First-principles data

Crystal	System	Theory	Remark	Decadic logarithm of the reverse reaction rate constant, k in s⁻¹, at 250 °C
bare W(110) slab	reaction Hf(NO3)4 → HfN4O12* (with its ring open) at a full inhibitor layer of aniline (bound by aniline → C6H6N* + ½ H2; 2.0 per nm²), 1.48 nm² cell, gas at 10 Pa	transition-state theory on r2SCAN+rVV10	not checked against measurements; from a constrained structure, not a true saddle; other bonds change too; with estimated vibrations	-48.9